Simulation summary

| crystal | case | theory | remark | log10(k1/s⁻¹), forward step, T = 200 °C | log10(k1/s⁻¹), forward step, T = 300 °C | log10(k1/s⁻¹), forward step, T = 400 °C | lg(k_rev/s⁻¹) at 300 °C, site-normalised, unit coverages | log10 of the reactive sticking probability at 300 °C |
|---|---|---|---|---|---|---|---|---|
| reaction MoH2Cp2* → MoH2(Cp)* + (Cp)* on Mo(321) | - | harmonic transition-state theory on r²SCAN+rVV10//rev-vdW-DF2 | the same calculation in rev-vdW-DF2 missed its lab check on barriers; the saddle has no imaginary mode on a rigid slab; it probably has a faster way to split | 12.5 | 12.6 | 12.6 | -3.4 | 0.0 |
| reaction HMe-amd* → Me-amd* + H* on Al/Co-terminated CoAl(110) | HMe-amd: N,N'-dimethylacetamidine, Me-amd: N,N'-dimethylacetamidinate | harmonic transition-state theory on rev-vdW-DF2 | this method missed its lab check on barriers | 8.0 | 9.1 | 9.9 | 1.0 | 0.0 |